Computed values

orthorhombic Sn<sub>4</sub>Ge [Imma], (107) facet | DFT (r2SCAN) | γ<sub>surf</sub> 0.71 J/m²
triclinic NaMoRe<sub>2</sub>O<sub>6</sub> [P-1] | DFT (r2SCAN) | heat of formation -1.77 eV per atom
Cu3VO3 [P-3] | r2SCAN+U | calculated density 6.20 g/cm³ | formation energy with respect to competing phases 111 meV per atom | DOS at E<sub>F</sub> 0.18 per eV per atom
monoclinic MgSiO<sub>3</sub> (magnesium metasilicate) [C2/m] | DFT (r2SCAN) | calculated density 3.67 g/cm³ | formation energy with respect to competing phases 252 meV per atom | cohesive energy per atom 5.80 eV per atom; vs measured: MgSiO3 (orthorhombic): density 3.198 g/cm³ (single crystal, 298 K, X-ray density)
monoclinic Ag<sub>3</sub>InGeO<sub>5</sub> [Cm] | DFT (r2SCAN) | calculated density 7.32 g/cm³ | formation energy with respect to competing phases 49 meV per atom | cohesive energy per atom 3.95 eV per atom
cubic NbO (niobium monoxide) [Pm-3m], element: Li | DFT (r2SCAN) | calculated bandgap of the Li-filled structure 0.00 eV
monoclinic FeTiAsSe<sub>2</sub> [P2/m] | r2SCAN+rVV10 | heat of formation -0.73 eV per atom
V4O7 [P-1], transition: Curie | HSE06 fit to orders | Curie-Weiss temperature from HSE06 energy mapping 34 K; vs measured: Curie-Weiss temperature -20 K (fit above the metal-insulator transition)
triclinic PtSi<sub>2</sub>O<sub>6</sub> [P-1] | DFT (r2SCAN) | mean atomic volume 13.7 Å3/atom
monoclinic Mg<sub>4</sub>SnB<sub>2</sub> [Cm] | DFT (r2SCAN) | calculated density 3.38 g/cm³ | formation energy with respect to competing phases 53 meV per atom | cohesive energy per atom 3.35 eV per atom | DOS at E<sub>F</sub> 0.28 per eV per atom
monoclinic Zn<sub>2</sub>CoMnO<sub>4</sub> [Pm], start: HSE06 | spin-polarised G0W0@HSE06 | HSE06+G0W0 offset of the lowest empty d level above the conduction band minimum 2.82 eV
GeSe3S [P1] | r2SCAN+rVV10 | calculated density 4.17 g/cm³ | formation energy with respect to competing phases 58 meV per atom | cohesive energy per atom 3.20 eV per atom
tetragonal Mg<sub>4</sub>Ni<sub>2</sub>GeO<sub>8</sub> [I4/mmm] | DFT (r2SCAN) | heat of formation -2.30 eV per atom
monoclinic SiP<sub>2</sub>N<sub>4</sub>S [P2<sub>1</sub>] | r2SCAN+rVV10 | calculated density 2.88 g/cm³ | formation energy with respect to competing phases 42 meV per atom | cohesive energy per atom 4.90 eV per atom
MnNb4Te4 [Ibam] | r2SCAN+rVV10 | heat of formation -0.48 eV per atom
tetragonal Zr<sub>3</sub>Ti<sub>2</sub>Fe<sub>2</sub>Pd<sub>4</sub>Sn<sub>5</sub> [P4<sub>2</sub>/nmc], (001) facet | DFT (r2SCAN) | γ<sub>surf</sub> 1.44 J/m²
rhombohedral MnPtO<sub>3</sub> [R3c] | r2SCAN+U | net magnetization 0.00 μ_B/atom
rhombohedral Au<sub>3</sub>SeF [R3m] | r2SCAN+rVV10 | calculated density 11.10 g/cm³ | formation energy with respect to competing phases 265 meV per atom | cohesive energy per atom 3.23 eV per atom
Zn2RhIr3S8 [P-43m], (100) surface | DFT (r2SCAN) | γ<sub>surf</sub> 1.06 J/m²
monoclinic HfMo<sub>2</sub>O<sub>5</sub> [C2/m] | DFT (r2SCAN) | net magnetization 0.00 μ_B/atom
rhombohedral Fe<sub>6</sub>TeO<sub>12</sub> [R-3] | DFT (r2SCAN) | calculated density 4.90 g/cm³ | cohesive energy per atom 4.87 eV per atom
hexagonal MgCoS<sub>2</sub> [P6<sub>3</sub>/mmc] | r2SCAN+rVV10 | heat of formation -0.84 eV per atom
Nb2MoO6 [P2/c] | r2SCAN+U | modulus of elasticity in shear 90 GPa | elastic modulus (E) 232 GPa
orthorhombic Sr<sub>2</sub>Cu<sub>3</sub>O<sub>5</sub> [Immm] | r2SCAN+U | maximum local magnetic moment 0.62 Bohr magnetons | volume magnetization μ<sub>0M</sub> 0.00 T
tetragonal BeMnAl<sub>2</sub>O<sub>6</sub> [I4<sub>1</sub>/amd] | hybrid DFT (HSE06) | net magnetization 0.00 μ_B/atom
Na2W4O13 [P-1] | DFT (r2SCAN) | formation energy with respect to competing phases 76 meV per atom
ZrErSbO₅ [Pca2₁, No. 29] | r2SCAN+rVV10 | mean atomic volume 15.5 Å3/atom
hexagonal V<sub>2</sub>P (divanadium phosphide) [P-62m] | DFT (r2SCAN) | heat of formation -0.85 eV per atom
senarmontite (antimony trioxide) | r2SCAN+rVV10 | heat of formation -1.45 eV per atom; vs measured: formation enthalpy -708.8 kJ/mol (cubic, 298 K)
Cs2Hg(TeO3)2 [C2/m], (110) surface | DFT (r2SCAN) | γ<sub>surf</sub> 0.18 J/m²
trigonal CaAlGe<sub>3</sub> [P-3m1] | DFT (r2SCAN) | heat of formation -0.40 eV per atom
CrB-type scandium monosilicide | DFT (r2SCAN) | mean atomic volume 18.1 Å3/atom